DFT results

Task: estimate the PET-OMat-S+D3(BJ) (machine-learned potential) result for Zn7S2Se2Te3 (space group R3m) (remark: without LO-TO splitting).
Answer: maximum zone-center phonon frequency (no LO-TO splitting) 313 1/cm